DFT results

With SCAN+rVV10, we obtain for MnHf3Sc3TeSe [P-6] (remark: doubtful: it includes the strain energy of another functional's geometry) a ΔH_mix relative to Sc3Hf3MnTe2 (P-62m) and Sc3Hf3MnSe2 (P-62m) of -3.986 meV/atom.